Within r²SCAN, rhombohedral Sc8PTe3Se3 in R-3m is found to have an electrons per atom (filled shells, Te 5p) of 4.7, a band centre from the Fermi level (filled shells, Te 5p) of -4.17 eV, an electrons per atom (filled shells, Se 4p) of 4.7 and a band centre from the Fermi level (filled shells, Se 4p) of -5.28 eV.

Within r²SCAN, rhombohedral V2IrN in R3m is found to have an electrons per atom (filled shells, V 3d) of 3.7, a band centre from the Fermi level (filled shells, V 3d) of -2.94 eV, an electrons per atom (filled shells, Ir 5d) of 7.9, a band centre from the Fermi level (filled shells, Ir 5d) of -3.69 eV, an electrons per atom (filled shells, N 2p) of 4.1 and a band centre from the Fermi level (filled shells, N 2p) of -6.81 eV.